compound & system & theory & remark & complex binding energy (C$_{O}^{+6}$ + Zr$_{Hf}^{0}$ → (C$_{O}$-Zr$_{Hf}$)$^{+6}$, positive if bound) [eV] \\
\hline
baddeleyite-type hafnium(IV) oxide & complex formed by a Zr-for-Hf substitution and a C-for-O substitution (Zr$_{Hf}$–C$_{O}$) & HSE06 hybrid DFT & C_O–Zr_Hf(+6) has rearranged away from the named sites; C_O–Zr_Hf(+6) may not be converged; the host may rearrange around C_O(+6); C_O(+6) may not be converged & -0.01 \\